DFT results

formula & symmetry & system & theory & result \\
\hline
GaAlS$_{3}$ & R$\bar{3}$ & - & DFT-PBEsol & volume 17.5 Å³ per atom \\
SnPtS$_{4}$ & P2/m & +1% biaxial strain in the (001) plane & PET-OMAD-S+D3(BJ) (machine-learned potential) & energy relative to the unstrained cell 1.334 meV/atom; mean in-plane stress, positive in tension 1.082 GPa \\